compound & space group & theory & E_form [eV atom⁻¹] \\
\hline
Ca3AgAu2PSb2 & Amm2 & PBEsol & -0.75 \\